DFT results

Ba-doped polar orthorhombic HfO$_2$ (Pca2₁) with Ba on 6.25% of cation sites and charge-compensating vacancies on 3.12% of O sites, (111) epitaxial film, biaxial strain of -2%, alloy modelled by one Hf$_{30}$Ba$_2$O$_{62}$ SQS, spatially uniform switching by oxygen transit through the metal planes, via Pbcm by r2SCAN (remark: the same calculation in r2SCAN+rVV10 missed its lab check; real films switch at far lower fields) → E$_c$,int from the path's maximum slope, forward direction 16.8 MV/cm, E$_c$,int from the path's maximum slope, backward direction 20.0 MV/cm
non-crystalline In–Ga–Zn oxide with [In]:[Ga]:[Zn] = 1:3:6, Ga atom (bonded to 4 O at 1.82 to 1.91 Å), defect-free, melt-quenched sample 8 by r2SCAN with semicore states (remark: such values missed their lab check; a learned potential made the glass) → ⁷¹Ga quadrupolar coupling constant C_Q 17.8 MHz
vacant N site near the boundary between HfO$_2$ and GaN(0001), 4.1-Å depth in GaN relative to interface 1, (0001) (Ga-polar) GaN face adjoining HfO$_2$, bonded to 4 Ga atoms by r2SCAN (remark: one site in one model; the same calculation in HSE06 missed its lab check) → U_eff (q = +2) -0.08 eV, U_eff (q = +1) 2.38 eV, U_eff (q = 0) 0.08 eV
RuSi (Pm$\bar{3}$m), Zn$_\text{Ru}$ by r2SCAN → Bader charge on Zn 0.31 e, Zn magnetic moment 0 μ_B, trace of the relaxation volume tensor 2.6 Å3, minimum Zn-Si distance 2.56 Å, minimum Zn-Ru distance 2.90 Å
cleavage of the Ge–Si bond by HF in water for the Ge(OH)F$_2$-SiH$_3$ cluster model of SiGe, 3 extra explicit H2O, [etchant] = 1 M, associative pathway by r2SCAN-D4/SMD//B3LYP-D4 (remark: this method missed its lab check; ωB97M-V's barriers for Ge and SiGe are far above those from measured etch rates) → Gibbs free energy of activation ΔG‡ at 25 °C for the greatest climb from the reactants or any previously reached minimum 165.4 kJ mol⁻¹, per-bond log10 TST rate (rate in s⁻¹) for 1 M etchant at T = 25 °C -16.2
C vacancy near the nitrided SiO$_2$/4H-SiC interfaces on both polar faces, 1.3 Å into the 4H-SiC from interface 1, the Si face, (0001), of 4H-SiC against nitrided SiO2, at a site bonded to 4 Si, Fermi level at the VBM of 4H-SiC, against graphite by HSE06 (remark: one site in one model; the defect moves or rebonds away from this site; not checked against measurements) → E^f (q = +2) 0.61 eV, E^f (q = +1) 2.22 eV
F-covered Nb(110) at a coverage of 4.3 F atoms/nm², starting from the clean surface, reaction F(g) → F(surface), 0.92 nm² surface cell by rev-vdW-DF2//r2SCAN+rVV10 (remark: r2SCAN+rVV10 missed its lab check) → average reaction energy from zero to this coverage -5.94 eV
clean α-Al$_2$O$_3$(1$\bar{1}$02) surface, ordered monolayer of the sulfonic acid C18H38O3S (R-SO3H → RSO3* + H*, R = octadecyl, H* on a surface anion), grafting density 2.74 molecules/nm², 2 per simulation cell by rev-vdW-DF2 → number of gauche torsions along the tails, N$_g$ 0 per cell, avg. no. of bonds to substrate 2 per molecule, average O–Al bond length (molecule–surface) 1.92 Å
the product complex of the gas-phase reaction Ru(EtCp)(dmpd) + SiH(NH2)3 → RuH(EtCp) + Si(NH2)3(CH(C(CH2)(CH3))2), singlet; second reactant: a molecular model of a hydride on nitride; surface modeled: silicon nitride; dmpd: 2,4-dimethylpentadienyl by r2SCAN-D4//ωB97X-D3(BJ) (remark: not checked against measurements) → enthalpy relative to the separated reactants at 298 K -1.0 kJ mol⁻¹
AlIr (Pm$\bar{3}$m), (111) face, step-cut slab, t = 15.5 Å, 2D cell 4.23 × 7.33 Å, Ir atom nearest the vacuum by r2SCAN (remark: r2SCAN probably overstates the clean faces' magnetism) → Bader effective charge Q -1.73 e, minimum Ir-Al distance 2.364 Å, local magnetic moment 0.13 μ_B
MgCp2 adsorbed on Ge(100)-(2×1), with one OH and one H on each dimer, and every OH on the same side of the row, 0.78 intact molecules per nm² by r2SCAN+rVV10 (remark: partly dissociated, with a bond stretched by over 18%) → d$_{min}$(Mg_ads-O_surf) 2.05 Å, largest change in magnesium-carbon bond length on adsorption 1.254 Å, largest C-C bond length change upon adsorption -0.016 Å
indium zinc oxide (amorphous, 1 In per 3 Zn), Zn atom (bonded to 4 O; 2.87 Å from the defect) at interstitial H (charge +1; as a hydroxyl; nearest metals Zn at 2.2 Å, Zn at 2.5 Å, In at 2.7 Å, In at 2.8 Å and Zn at 2.8 Å) by LAK on r2SCAN geometries (remark: such values missed their lab check; a learned potential made the glass) → ⁶⁷Zn quadrupole coupling C_Q (eQV_zz/h) -18.3 MHz
PtAl2 (Fm-3m), Pd on Pt's site by RPBE on r2SCAN geometries (remark: not checked against measurements) → heat of solution of palladium (references: bulk Pd and bulk Pt) 0.86 eV
ZnGaInO$_4$ (P2/m), Li$_\text{Zn}$–W$_\text{In}$ pair, Ga and Zn ordered in rows, charge 0, spin 1, on the In site with 6 O at a mean 2.19 Å, about C1 symmetry, nucleus: W with 6 O at 1.98 to 2.13 Å, part of the defect and with the most spin by DD-PBE0 on HSE06 geometries (remark: transition-metal guests' couplings missed their lab check; sensitive to the k-mesh; much of the isotropic part may be the PAW potential's error; the PAW potential made test molecules' isotropic parts too large; rough, as it's sensitive to the k-mesh; the orbital term is left out, and may be large; the isotropic part lacks core polarization) → ¹⁸³W isotropic hyperfine coupling constant -136 MHz
oxygen vacancy near the a-La$_2$O$_3$/a-HfO$_2$ interface, 3-coordinated site (all Hf) in amorphous HfO$_2$, 5.2 Å away from interface 2 by HSE06 (remark: one site in one model; the glass itself may hold the carrier; this method missed its lab check; includes rebonding) → Franck–Condon (vertical) transition level from charge -1 to -2, above E$_v$ of a-La$_2$O$_3$ 4.96 eV, ionic relaxation energy in charge state -2 after a vertical transition from charge state -1 0.65 eV, Franck–Condon (vertical) transition level from charge -2 to -1, above E$_v$ of a-La$_2$O$_3$ 3.46 eV, ionic relaxation energy in charge state -1 after a vertical transition from charge state -2 0.85 eV, mass-weighted structural difference between the equilibrium geometries in charge states -1 and -2 5.5 amu^½ Å
adsorbed SiBr$_2$ on the Si-terminated (10$\bar{1}$2) surface of NbSi$_2$ at a preadsorbed Si coverage of 15.6 atoms nm⁻², surface cell area 1.53 nm² by rev-vdW-DF2 (remark: the surface itself rearranges; an adsorbed state may be short-lived; the layer has a lower arrangement that the search missed; the layer is metastable) → minimum Si-Si bond length between adsorbate and surface 2.33 Å, longest intra-adsorbate Br-Si bond length 2.26 Å
InP (F$\bar{4}$3m), periodically ordered alloy containing 1 Be_In per 8 In lattice sites, neutral In$_7$BeP$_8$ supercell, space group F$\bar{4}$3m, uniaxial tension along [111], all other stress components relaxed by RPBE → true stress σ at a tensile strain of 10% 6.15 GPa, true stress σ at a tensile strain of 11.2% 6.50 GPa, true stress σ at a tensile strain of 12.5% 6.96 GPa, true stress σ at a tensile strain of 15% 7.79 GPa, true stress σ at a tensile strain of 17.5% 8.09 GPa, true stress σ at a tensile strain of 18.8% 8.00 GPa
reaction Ru(EtCp)(dmpd)* → Ru(dmpd)* + (EtCp)* on Ru(0001) precovered with 1.3 dmpd per nm², 1.59 nm² cell, dmpd: 2,4-dimethylpentadienyl by RPBE//rev-vdW-DF2 (remark: the path may rise further; a lower path may have been missed; only an estimate, as no saddle converged) → transition-state energy relative to the gas-phase reactant 3.99 eV
Zn$_7$MgSe$_8$ (F$\bar{4}$3m), Cu$_\text{Zn}$, ordered alloy, Wyckoff position 4b, coordinated by 4 Se at an average distance of 2.47 Å by HSE06 (remark: less sure for a partly filled d or f shell; the host's gap may be too narrow; this method missed its lab check) → charge-state transition level (0/−) referenced to the VBM 0.80 eV, charge-state transition level (0/−) under the CBM 1.70 eV
the transition state of the gas-phase protolysis SiCl(CH3)3 + PH3 → CH3SiCl(CH3)PH2 + CH4, singlet path by ωB97X-D3(BJ) → forming H–C bond length 1.29 Å, H–C Mayer bond order (forming bond) 0.44
rock-salt MgO, B$_\text{Mg}$–Sc$_\text{Mg}$ pair, charge -1, spin 1/2, about Cs symmetry, nucleus: O with 5 Mg at 1.98 to 2.06 Å, 3.23 Å from the atom with the most spin by r2SCAN on HSE06 geometries (remark: in a test radical the isotropic part was over 25% off the all-electron value) → ¹⁷O A$_{iso}$ -13.9 MHz, uniaxial hyperfine constant b of the oxygen-17 nucleus (A∥ = a + 2b) -2.27 MHz
MgZn3Se4 (P-43m), As on Se's site, an ordered alloy by HSE06 (remark: a charge may not be stable; the host's gap may be too narrow; not checked against measurements) → charge-state transition level (2+/+) referenced to the VBM 0.06 eV, charge-state transition level (2+/+) under the CBM 2.58 eV
A-La$_2$O$_3$, Al$_\text{La}$–N$_\text{O}$ pair, charge 0, spin 1/2, on the O site with 6 La at a mean 2.73 Å, about Cs symmetry, nucleus: N with 5 La at 2.43 to 2.75 Å, part of the defect and with the most spin by HSE06 (remark: this charge is never the stable one) → net p-electron spin within the atom's projector augmented-wave sphere 0.537 electrons
Ir(111), with a quarter layer of O in fcc hollows (2×2), surface Ir atom (bonded to 9 Ir, and to Cl of the adsorbate; 1.2 Å below the adsorbate-free surface's top heavy atom; one of 2 alike) beside intact adsorbed InCl3, coverage 0.98 per nm² by r2SCAN ΔSCF on r2SCAN+rVV10 geometries (remark: its lab check passed, but had no case like this; partly dissociated, with a bond stretched by over 18%) → Ir 4f7/2 BE (vs. E$_F$, one-point calibration to experiment) 60.48 eV, binding energy offset of the iridium 4f7/2 photoemission peak from the substrate's own peak -0.33 eV, initial-state part of BE(Ir 4f7/2) − BE(substrate Ir 4f7/2) -0.40 eV, final-state component of the Ir 4f7/2 CLS (referenced to the substrate line) 0.07 eV
hydroxylated monoclinic HfO$_2$ (001) facet with 7.6 μ-OH groups per nm², surface Hf atom (bonded to 6 O, and to O of the adsorbate; 1.1 Å below the adsorbate-free surface's top heavy atom) beside reacted hexafluoroacetylacetone (enol) (split into C5HF6O2 (on Hf) and H (on O)), θ = 0.95 nm⁻² by r2SCAN+rVV10 (remark: other products may be lower) → shortest Hf–O bond length 2.05 Å, max. Hf-O bond distance 2.26 Å, Hf–O(ads) bond length 2.21 Å
o-phase Hf$_{0.5}$Zr$_{0.5}$O$_2$ with W(001) top and bottom electrodes and 6.0 added O per nm², N on O's site (in the electrode's outer plane that the polarization points towards; nearest its centre are N at 0.0 Å, W at 1.9 Å and W at 1.9 Å) in a stack by PBEsol on r2SCAN geometries (remark: atoms' shifts narrowly missed their lab check; one small model of the interface; the stack has a lower, rebuilt form; includes a wider rearrangement of the stack; atoms move off their sites) → defect-induced initial-state ΔE$_B$(W 4f) for one atom at a distance of 3.5 Å from the defect center 0.07 eV, defect-induced initial-state ΔE$_B$(Zr 3d) for one atom at a distance of 3.5 Å from the defect center 0.26 eV, initial-state ΔBE(W 4f) due to the defect (single atom, 3rd highest ΔBE of 3 site types 3.6 Å from defect center) -0.02 eV, initial-state W 4f CLS due to the defect, average of 2 atoms at r = 3.6 Å from the defect center, the 2nd highest of 3 sets at that distance 0.07 eV, initial-state contribution to the defect-induced W 4f binding-energy shift ΔE$_B$ of an individual atom 3.6 Å from the defect center (algebraically largest of 3 distinct shifts at that distance) 0.13 eV, defect-induced initial-state ΔE$_B$(O 1s) for one atom at a distance of 3.6 Å from the defect center 0.34 eV
4H-SiC (P6$_3$mc), P$_\text{C}$–C$_\text{i}$ pair, at the h site of C, total magnetic moment 1 μ_B for q = 0 and 0 μ_B for q = -1 by r2SCAN → generalised configuration coordinate offset ΔQ between the 0 and -1 charge states 0.87 amu^½ Å, ΔR$_{max}$ between charge states 0 and -1 0.10 Å
O vacancy in the interfacial region of orthorhombic HfO$_2$(100) on amorphous SiO$_2$, 2-coordinated site (all Si) in amorphous SiO$_2$, 3.0 Å away from interface 1 by HSE06 (remark: one site in one model; a metastable level; this method missed its lab check; includes rebonding) → vertical level for charge +1 → +2 above the VBM of orthorhombic HfO$_2$ 0.46 eV, ionic relaxation energy in charge state +2 after a vertical transition from charge state +1 2.28 eV, mass-weighted structural difference between the equilibrium geometries in charge states +2 and +1 8.6 amu^½ Å
quartz (SiO$_2$) (P3$_2$21), Al$_\text{Si}$–Cu$_\text{i}$ pair, charge +1, C1 symmetry, local vibrational mode: the 2nd highest of 2, mostly of atoms other than the defect's Al, in a phonon gap by HSE06 at r2SCAN's lattice (remark: its lab check passed, but had no case like this; may lie within the host's longitudinal optical band) → ω$_{harm}$ 915 cm-1
clean Cu$_2$O(111) surface, C atom (bonded to 3 H and C; one of 2 alike) of intact adsorbed acetylacetone (enol), θ = 0.81 nm⁻² by r2SCAN ΔSCF on r2SCAN+rVV10 geometries (remark: its lab check passed, but had no case like this; another termination may be more stable; the surface is metastable, as it has a lower form; includes a rearrangement of the slab) → E$_B$(C 1s) (adsorbate-free surface E$_{vac}$ = 0, calibrated to one experimental line) 290.51 eV
Mo/o-ZrO$_2$/Mo stack in short circuit ((001)-oriented Pca2_1 film, (110)-oriented metal), 8 cation planes thick, bcc Mo strained to fit the film, abrupt single-domain model, polarization counted from cubic fluorite, with 1/2 F added for each outermost cation at its top interface, at the bottom electrode by PBEsol on r2SCAN+rVV10 geometries (remark: the same calculation in r2SCAN+rVV10 missed its lab check; includes any change in the interface's bonding) → Φ$_n$(P away from electrode) − Φ$_n$(P toward electrode) -0.01 eV
indium zinc oxide (amorphous, 2 In per 1 Zn), O atom (bonded to 4 In; 3.53 Å from the defect) (the higher in coupling of 2 such) at interstitial H (charge +1; as a hydroxyl; nearest metals In at 2.6 Å, In at 2.7 Å, In at 2.8 Å, In at 2.9 Å and In at 3.0 Å) by LAK on r2SCAN geometries (remark: such values missed their lab check; a learned potential made the glass) → NQCC C_Q for ¹⁷O 2.62 MHz